Computed values

## hexagonal AlB2P3 [P6_3mc], B-site Ga (site 2 of 2), 1 in every 16 substituted
rev-vdW-DF2 results
remark: doubtful: it includes the strain energy of another functional's geometry
energy of substitution: 0.42 eV

## monoclinic Al4O7Sr [C2/c], O-site Br (site 1 of 4), 1 in every 28 substituted
PBEsol results
energy of substitution: 6.12 eV